Calculated properties

optB88-vdW//r2SCAN+rVV10 gives the reaction O-H* + WCl5 → O-WCl4* + HCl at a full inhibitor layer of acetic acid (bound by AcOH + OH* → C2H3O2* + H2O; 5.4 per nm²) on amorphous Al2O3 with 7.2 OH per nm² (1.11 nm² cell) (remark: not checked against measurements; a surface atom is drawn up, over an unknown barrier; an unconfirmed saddle; one patch of a glass that a learned potential made; other bonds change too; the reference layer relaxed to a lower form; the slab has a lower form) a transition-state energy referenced to the reactants at infinite separation of 1.41 eV, an activation barrier relative to the adsorbed state of 2.80 eV and a change in transition-state energy due to the inhibitor (inhibited − uninhibited, most favorable site on each) of 2.81 eV. r2SCAN + Boltzmann transport with a constant mean free path predicts that Nb2C [Pnma] (r2SCAN structure, axes b < c < a) (remark: this method missed its lab check) has an effective carrier density derived from the magnitude of the averaged Hall coefficient at 295 K of 0.399 ×10²² cm⁻³ and a μH/λ at 295 K (mean free path λ in nm) of 4.06 cm² V⁻¹ s⁻¹. r2SCAN+rVV10 predicts that the etch step *WO2Cl + *Cl → WO2Cl2(g) (the W is an adatom, and takes Cl from the terrace) on W(110) bearing 5.3 terrace Cl per nm² (A = 1.13 nm² per surface cell) (remark: not checked against measurements; a higher saddle may lie on the way) has a barrier height of 1.11 eV, a barrier for the reverse step, starting from the adsorbed products of 0.10 eV and an overall activation barrier including product desorption (maximum energy increase from any state to a subsequent one) of 4.55 eV. LAK on r2SCAN+rVV10 geometries gives 2H-WS2 (P63/mmc) with Nb on 2% of the W sites (3.7×10²⁰ cm⁻³) (bulk layered crystal, periodic array of neutral dopants, at the undoped r2SCAN+rVV10 lattice, no spin-orbit coupling) (remark: not checked against measurements) a VBM position above EF of 0.258 eV and a CBM position above EF of 1.422 eV. r2SCAN+rVV10 predicts that the added Cu atom (originally bonded to 3 Cu) carrying 2 Cl and 1 py (py = pyridine) on Cu(111) with an adatom (1.37 nm² cell) (remark: a state may be metastable) has a Bader charge of the Cu atom of 0.56 e, a total Bader charge of the ligands of -1.11 e, a distance the Cu atom is displaced outwards of 0.15 Å, a bond length from the Cu atom to its nearest bonded surface atom of 2.48 Å and a Nb(Cu–surface), remaining of 3. r2SCAN+rVV10//rev-vdW-DF2 predicts that an acetylacetonate (acac) adlayer on Al/Ni-terminated NiAl(110) (1.64 nm² cell, acac: acetylacetonate) (remark: not checked against measurements; the surface itself rearranges; at best metastable in rev-vdW-DF2; may be far too high, as forms that rebuild the surface were set aside) has a Ē_f per adsorbate (θ = 4.9 nm⁻², zero of energy: CH4(g), H2O(g), H2(g)) of 5.68 eV. ωB97M-V/SMD//B3LYP-D4 with 12 explicit outer waters gives [SnCl2(OH)3(H2O)]− in water (S = 0 state in an octahedral environment) a total IAO charge of the explicit outer hydration shell of -0.16 e. r2SCAN ΔSCF on r2SCAN+rVV10 geometries gives a surface Ti atom (bonded to 3 O, and to O and N of the adsorbate; 0.8 Å above the adsorbate-free surface's top heavy atom) beside intact adsorbed NO on TiN(111), with a full layer of O in the places of the next N, and H on one O in three (coverage 1.08 per nm²) (remark: its lab check passed, but had no case like this; an idealized termination; its calibration, in a metal, may not carry over; a bond of the surface opens) a binding energy of the Ti 2p3/2 photoemission line (zero at the Fermi level, calibrated using one measured line) of 456.07 eV. ωB97X-D3(BJ) gives gaseous Ru(CNMe)⁻ (doublet, anion of: (methyl isocyanide)ruthenium) a Ru partial atomic charge (Hirshfeld) of -0.50 e, a Hirshfeld charge on the methyl isocyanide ligand of -0.50 e, a Hirshfeld atomic spin population of ruthenium of 1.09 and a Hirshfeld spin population on the methyl isocyanide ligand of -0.09. DFT-r2SCAN predicts that an O atom (bonded to 2 In, 1 Ga and 1 Zn; 3.92 Å from the defect) at an O vacancy holding one H (charge +1; as H on metal; the missing O was bonded to 1 In and 2 Ga; nearest metals Ga at 1.9 Å, Ga at 1.9 Å, In at 2.7 Å, Zn at 3.4 Å and In at 3.5 Å) in amorphous In-Ga-Zn-O (In:Ga:Zn = 1:3:2) (remark: not checked against measurements; a learned potential made the glass; without the cell's charged background, about 0.2 eV higher per unit of positive charge; with the core hole its sign may differ) has an O 1s XPS binding energy shift (initial-state approximation) referenced to the mean of all O sites in the defect-free film of 0.55 eV and an initial-state contribution to the O 1s binding energy shift, referenced to the same atom with no defect present of 0.07 eV. DFT-r2SCAN gives O interstitial defect in amorphous InGaZnO4 (at a site where it rests at charge 0 as a peroxide ion, with O bonded to In at 2.15 Å, Ga at 2.20 Å, In at 2.30 Å, and O bonded to Ga at 1.95 Å, Zn at 2.13 Å, Fermi level at the conduction band minimum, against ½O2) (remark: a learned potential made the glass; not checked against measurements, and a related check on crystals missed; one site in one model) a formation energy in charge state 0 of 0.74 eV. PBEsol ΔSCF on r2SCAN+rVV10 geometries gives a surface Co atom (bonded to 3 H and 9 Co; level with the surface's top heavy atom; one of 16 alike) of H-covered Co(0001) (θ = 1 ML, fcc sites) (remark: about the mean of a spin-split line) a binding energy offset of the cobalt 2p3/2 photoemission peak from the substrate's own peak of -0.06 eV. ωB97M-V//ωB97X-D3(BJ) gives gaseous AlI (name: aluminium monoiodide) an Al 3s character of the orbital vacated on vertical ionization of 43 %, an I 5p character of the orbital vacated on vertical ionization of 39 %, an Al 3p character of the orbital vacated on vertical ionization of 15 % and an rms radius of the hole orbital for vertical ionization of 2.1 Å. r2SCAN + T-matrix and Boltzmann transport gives H_i in zinc-blende Ge0.5Si0.5 (ordered model, q = -1, n_def = 1×10²⁰ cm⁻³, without phonon-carrier scattering) (remark: this method missed its lab check on dopants that give free carriers; the real, disordered material conducts heat much less well) a 300 K lattice thermal conductivity with phonon MFPs boundary-limited to 20 nm of 9.03 W m-1 K-1, a 300 K lattice thermal conductivity with phonon MFPs boundary-limited to 100 nm of 21.3 W m-1 K-1 and a 300 K lattice thermal conductivity with phonon MFPs boundary-limited to 1000 nm of 45.4 W m-1 K-1. DFT-HSE06 gives an Al atom (bonded to 4 O at 1.69 to 1.83 Å; 5.2 Å into the amorphous Al2O3 from the interface) in a stack of a-HfO2 on a-Al2O3 (remark: one small model of the interface) a ground-state Al partial charge from intrinsic atomic orbitals of 1.34 e. DFT-r2SCAN gives an In atom (neighbours O at 2.08, 2.09, 2.10, 2.22 and 2.38 Å; nearest metal Ga at 2.92 Å; 2.24 Å from the defect) at an O vacancy (charge +1; the missing O was bonded to 2 In and 2 Ga; nearest metals Ga at 2.1 Å, In at 2.2 Å, In at 2.2 Å, Ga at 2.6 Å and Ga at 3.1 Å) in amorphous In-Ga-O with In:Ga = 1:5 (remark: a learned potential made the glass; this form is never the stable one in HSE06) an atomic s spin population ρs in the PAW sphere of 0.042 electrons, an on-site p spin magnetisation within the PAW radius of 0.035 electrons and a d component of the site-projected spin magnetisation (PAW sphere) of 0.012 electrons.